Zn4AuRh3 (No. 47) / r2SCAN / density of states at the Fermi level: 0.29 per eV per atom
CuPt5La6 (No. 2) / r2SCAN / density of states at the Fermi level: 0.66 per eV per atom
Al2VTi3C2 (No. 156) / r2SCAN / density of states at the Fermi level: 0.43 per eV per atom
Ga3Zn2Ag6 (No. 166) / r2SCAN / density of states at the Fermi level: 0.27 per eV per atom
PtRuMg4La2 (No. 38) / r2SCAN / density of states at the Fermi level: 0.64 per eV per atom
Co2MgSc2 (No. 71) / r2SCAN / density of states at the Fermi level: 0.48 per eV per atom
Sn2Li3 (No. 11) / r2SCAN / density of states at the Fermi level: 0.17 per eV per atom
VFeCoNi (Pmmm) / r2SCAN / density of states at the Fermi level: 0.44 per eV per atom
Sn2InSc (No. 123) / r2SCAN / density of states at the Fermi level: 0.44 per eV per atom
AlFe2Y2 (No. 71) / r2SCAN / density of states at the Fermi level: 0.68 per eV per atom
Ga2AuIrCa (No. 129) / r2SCAN / density of states at the Fermi level: 0.44 per eV per atom
NiNb4Ge (No. 124) / r2SCAN / density of states at the Fermi level: 0.89 per eV per atom
Cu2LaCa2Ge2 (No. 166) / r²SCAN+rVV10 / density of states at the Fermi level: 0.61 per eV per atom
ZnMg5Y6 (No. 65) / r2SCAN / density of states at the Fermi level: 1.11 per eV per atom
Mn3Cr3B8 (No. 25) / r2SCAN / density of states at the Fermi level: 0.41 per eV per atom
Sn6AuSe3S2 (No. 12) / r²SCAN+rVV10 / density of states at the Fermi level: 0.29 per eV per atom
Ni4BaP2 (No. 166) / r2SCAN / density of states at the Fermi level: 0.87 per eV per atom
La2Te5 (Cmcm) / r²SCAN+rVV10 / density of states at the Fermi level: 0.18 per eV per atom
Zn3Pt12Ni (No. 123) / r2SCAN / density of states at the Fermi level: 0.86 per eV per atom
Pd2CuZn (Fm-3m) / r2SCAN / density of states at the Fermi level: 0.16 per eV per atom
Mg2Pt5CuB2 (P4/mbm) / r2SCAN / density of states at the Fermi level: 0.17 per eV per atom
Y5Ge2Sb2 (Cmce) / r²SCAN+rVV10 / density of states at the Fermi level: 0.77 per eV per atom
Pd2NiS2 (No. 72) / r2SCAN / density of states at the Fermi level: 0.63 per eV per atom
RuY2Si2 (No. 12) / r2SCAN / density of states at the Fermi level: 0.51 per eV per atom
CuPd3Zr2 (No. 99) / r2SCAN / density of states at the Fermi level: 0.30 per eV per atom
Al2CuZr2 (No. 12) / r2SCAN / density of states at the Fermi level: 0.46 per eV per atom
FeSrGe (No. 129) / r²SCAN+rVV10 / density of states at the Fermi level: 0.055 per eV per atom
IrMnZrHf (No. 216) / r2SCAN / density of states at the Fermi level: 0.19 per eV per atom
Mg2PtAg (Fm-3m) / r2SCAN / density of states at the Fermi level: 0.30 per eV per atom
SnAu6Ca (No. 2) / r2SCAN / density of states at the Fermi level: 0.33 per eV per atom
ScSb2 (No. 62) / r2SCAN / density of states at the Fermi level: 0.47 per eV per atom
Au2Ag4Mg (No. 1) / r2SCAN / density of states at the Fermi level: 0.27 per eV per atom